Simulation summary

| Compound | Symmetry | Case | Functional | Remark | Result |
|---|---|---|---|---|---|
| Zr3C2 | R-3m, No. 166 | - | PBEsol | - | calculated bandgap energy 0.00 eV |
| MgNi3Rh3P4 | P-6m2, No. 187 | (10-11) face | r²SCAN | - | r²SCAN adsorption energy E_ads of molecularly adsorbed CH4 -0.22 eV |
| Nb5Se2S2 | C2/m, No. 12 | - | r²SCAN | - | formation energy per atom -0.92 eV per atom |
| PdCr2O6 | Pnnm, No. 58 | - | r²SCAN | - | volume 10.2 Å³/atom |
| beta-MoSi2 | P6222 | (11-20) surface | r²SCAN | - | surface energy per unit area 2.18 J m⁻² |
| Zr5Ga4 | P63/mcm | - | r²SCAN | - | calculated bandgap energy 0.00 eV |
| aluminum sulfide (Al2S3) | Cc, No. 9 | no spin | r2SCAN+rVV10 | - | volume 21.4 Å³/atom |
| ordered Hf0.5Ti2.5N2 | C2/m, No. 12 | - | r²SCAN | - | shear modulus G 125 GPa; elastic modulus 313 GPa |
| Y7Mn8SbTe8O48 | P-1, No. 2 | - | r2SCAN+U | - | mass density 5.50 g/cc; formation energy with respect to competing phases 22 meV/atom |
| SrBe2N2 | I4/mcm | - | a search for surface states (r2SCAN) | may differ on a face or cut of like energy | calculated extent of unoccupied surface states into the band gap 1.83 eV; calculated extension of filled surface states into the gap from the valence band edge 0.00 eV; calculated energy range of the band gap covered by surface states 1.83 eV |
| Pt8Te | I4/mmm, No. 139 | (310) face | r²SCAN | perhaps lowered by a distortion | surface energy per unit area 1.01 J m⁻² |
| Nb4CuSi | P4/mcc, No. 124 | (211) face | r²SCAN | - | surface energy per unit area 2.38 J m⁻² |
| Ba3Ga2O6 | I4/mmm, No. 139 | - | HSE06 | - | volume 15.4 Å³/atom |
| Zr2Zn2Al | Cmmm | - | r²SCAN | - | magnetization M 0.00 μB/atom |
| Tm3CrO6 | R-3 | - | r2SCAN+U | 4f moments left out; the magnetic order is undecided | magnetization M 0.30 μB/atom |
| Nb11Al4 | P2/m, No. 10 | - | r²SCAN | - | bulk modulus B0 166 GPa |